Within PBEsol on HSE06 geometries, interstitial Zn (Zn$_\text{i}$) in diamond cubic elemental silicon in Fd$\bar{3}$m (charge +1, spin 1/2, about Td symmetry, nucleus: Zn with 10 Si at 2.47 to 2.77 Å, part of the defect and with the most spin) (remark: probably depends on the cell's size; the isotropic part lacks core polarization) is found to have a ⁶⁷Zn isotropic hyperfine interaction A$_{iso}$ of 603 MHz and a Zn-67 anisotropic HFCC A$_{dip}$ (A∥ = A$_{iso}$ + 2A_dip) of 0.00 MHz.
Within DD-PBE0 on HSE06 geometries, a N atom occupying an O lattice site (NO) in zincite (zinc(II) oxide) (charge 0, spin 1/2, about Cs symmetry, nucleus: Zn with 3 O at 1.96 to 1.98 Å and 1 N at 2.01 Å, 2.01 Å from the atom with the most spin) (remark: its structure isn't quite that of the measured centre; the isotropic part lacks core polarization) is found to have a ⁶⁷Zn isotropic hyperfine interaction A$_{iso}$ of -0.77 MHz and a Zn-67 anisotropic HFCC A$_{dip}$ (A∥ = A$_{iso}$ + 2A_dip) of 7.04 MHz.
Within DD-PBE0 on HSE06 geometries, interstitial F paired with a Sn atom occupying a Ga lattice site (F$_\text{i}$–Sn$_\text{Ga}$) in monoclinic indium gallium zinc oxide in P2/m (Ga and Zn ordered in rows, charge +1, spin 1/2, about Cs symmetry, nucleus: Zn with 4 O at 1.96 to 1.99 Å, 3.53 Å from the atom with the most spin, mean of 2 alike) (remark: the isotropic part lacks core polarization) is found to have a ⁶⁷Zn isotropic hyperfine interaction A$_{iso}$ of -8.82 MHz and a Zn-67 anisotropic HFCC A$_{dip}$ (A∥ = A$_{iso}$ + 2A_dip) of -0.86 MHz.
Zn on In's site in bixbyite In2O3 in Ia-3 (charge +1, spin 1, on the In site with 6 O at a mean 2.19 Å, about C2 symmetry, nucleus: Zn with 4 O at 1.97 to 2.11 Å, part of the defect, 2.6 Å from the atom with the most spin) was studied in HSE06 (remark: a lower, rearranged state exists; the isotropic part lacks core polarization), where its ⁶⁷Zn isotropic hyperfine interaction A$_{iso}$ equals -20.7 MHz and its Zn-67 anisotropic HFCC A$_{dip}$ (A∥ = A$_{iso}$ + 2A_dip) equals -0.67 MHz.